Simulation summary

1. MoCl₂F (space group C2/m, monoclinic): r²SCAN+rVV10 largest atomic moment 1.44 μB, magnetisation 0.00 T
2. RbCuF3 (space group C2/c): r²SCAN (remark: the magnetic order is undecided) largest atomic moment 0.75 μB, magnetisation 0.00 T, lead of parallel spins over the best other order 0.0 meV per magnetic atom
3. elpasolite Cs₂NaYbBr₆: r²SCAN largest atomic moment 0.81 μB, magnetisation 0.00 T, lead of parallel spins over the best other order -2 meV per magnetic atom
4. MnRuIr (space group P4/mmm, tetragonal): r²SCAN largest atomic moment 3.47 μB, magnetisation 0.00 T, size of the spin polarisation at Fermi level 0.0 %, lead of parallel spins over the best other order -361 meV per magnetic atom
5. LiV₂F₆ (space group P312, trigonal): r²SCAN+U largest atomic moment 2.20 μB, magnetisation 0.59 T, lead of parallel spins over the best other order 9 meV per magnetic atom
6. MnFeAs (space group P6̄2m, hexagonal): r²SCAN largest atomic moment 3.74 μB, magnetisation 0.00 T, size of the spin polarisation at Fermi level 0.0 %, lead of parallel spins over the best other order -5 meV per magnetic atom; vs experiment: MnFeAs (P4/nmm): ordered moment = 3.6 μB (for Mn, neutron diffraction)
7. YMn₃O₆ (space group Pban, orthorhombic): r²SCAN largest atomic moment 3.22 μB, magnetisation 0.41 T, lead of parallel spins over the best other order -97 meV per magnetic atom
8. CeCoPa₂O₈ (space group P4₂/nnm, tetragonal): r²SCAN+U largest atomic moment 2.67 μB, magnetisation 0.00 T, lead of parallel spins over the best other order -1 meV per magnetic atom
9. ScMnBe4 (space group P63mc): r²SCAN largest atomic moment 3.25 μB, magnetisation 0.00 T, size of the spin polarisation at Fermi level 0.0 %, lead of parallel spins over the best other order -55 meV per magnetic atom
10. WMnSi (space group Cmcm, orthorhombic): r²SCAN largest atomic moment 1.96 μB, magnetisation 0.00 T, size of the spin polarisation at Fermi level 0.0 %, lead of parallel spins over the best other order -15 meV per magnetic atom
11. TaReCoGe (space group F-43m): r²SCAN largest atomic moment 1.36 μB, magnetisation 0.00 T, size of the spin polarisation at Fermi level 0.0 %, lead of parallel spins over the best other order -2 meV per magnetic atom
12. Sr₆Mn₃O₁₀ (space group Immm, orthorhombic): r²SCAN+U largest atomic moment 3.57 μB, magnetisation 0.00 T, size of the spin polarisation at Fermi level 0.0 %, lead of parallel spins over the best other order -109 meV per magnetic atom